DFT results

the barium strontium manganese oxide BaSrMnO4 (space group I4mm) was studied in mBJ, where its largest atomic spin magnetic moment equals 2.498 μB.
MoNi7 (space group P-6m2) (-0.5% biaxial strain in the (0001) plane) was studied in hybrid DFT (HSE06), where its cell volume per atom equals 11 Å^3/atom.